DFT results

When Ti$_{5}$AuIn$_{4}$ (space group #123) is calculated with PBEsol, the DOS near E$_{F}$ (about ±0.4 eV) is 0.922 states/eV per atom. We ran r2SCAN on GdAl$_{2}$Si$_{2}$(11$\bar{2}$0) (space group #164) (6.3 Å thin film) and found that its net spin moment is 1.4 Bohr magnetons per atom.